Computed values

| formula | case | theory | remark | result |
|---|---|---|---|---|
| Si-site vacancy close to the SiO$_2$/4H-SiC interface, model 3 with SiO$_2$ on both polar faces | 3.2 Å into the 4H-SiC from interface 1, the Si face, (0001), of 4H-SiC against SiO2, at a site bonded to 4 C | HSE06 | one site in one model; this method missed its lab check | Fermi level above the amorphous SiO$_2$ VBM at which charge states -2 and -3 have equal formation energy 5.28 eV; CTL (-2/-3) depth below the a-SiO$_2$ CBM 2.19 eV |
| an O vacancy near the interface of orthorhombic HfO2(100) on amorphous SiO2 | 1.8 Å into the orthorhombic HfO2 from interface 1, at a site bonded to 3 Hf | HSE06 | one site in one model; a metastable level; this method missed its lab check | Fermi level above the amorphous SiO$_2$ VBM at which charge states 0 and -1 have equal formation energy 5.76 eV; CTL (0/-1) depth below the a-SiO$_2$ CBM 1.71 eV; thermodynamic transition level (-1/-2) with respect to the valence band maximum of orthorhombic HfO$_2$ 4.77 eV; adiabatic (-1/-2) trap level below the orthorhombic HfO$_2$ conduction band 1.26 eV; Fermi level above the amorphous SiO$_2$ VBM at which charge states -1 and -2 have equal formation energy 5.34 eV; CTL (-1/-2) depth below the a-SiO$_2$ CBM 2.13 eV |
| interstitial O at the interface between SiO$_2$ and Si$_{0.5}$Ge$_{0.5}$(001) strained to the Si lattice | 0.1 Å into the Si0.5Ge0.5 from interface 1, bonded to 2 Si at charge 0, bonded to 2 Si at charge -2 | HSE06 | one site in one model; one charge is only metastable; its rebonding leaves an atom further out short of a bond; this method missed its lab check | Fermi level above the amorphous SiO$_2$ VBM at which charge states 0 and -2 have equal formation energy 5.76 eV; CTL (0/-2) depth below the a-SiO$_2$ CBM 1.71 eV |
| O atom in an interstitial position near the boundary between orthorhombic Hf$_{0.5}$Zr$_{0.5}$O$_2$(100) and amorphous SiO$_2$ | 0.1 Å into the orthorhombic Hf0.5Zr0.5O2 from interface 1, bonded to 2 Hf + 1 Zr at charge +1, bonded to 1 Hf + 1 Si + 1 Zr at charge -2 | HSE06 | one site in one model; a metastable level; the defect moves or rebonds away from this site; this method missed its lab check | Fermi level above the amorphous SiO$_2$ VBM at which charge states -1 and -2 have equal formation energy 2.12 eV; CTL (-1/-2) depth below the a-SiO$_2$ CBM 5.35 eV |
| missing O atom near the interface of amorphous La$_2$O$_3$ with amorphous SiO$_2$ | 4.6 Å into the amorphous SiO2 from interface 2, at a site bonded to 2 Si | HSE06 | one site in one model; a metastable level; this method missed its lab check | Fermi level above the amorphous SiO$_2$ VBM at which charge states -1 and -2 have equal formation energy 6.64 eV; CTL (-1/-2) depth below the a-SiO$_2$ CBM 0.83 eV |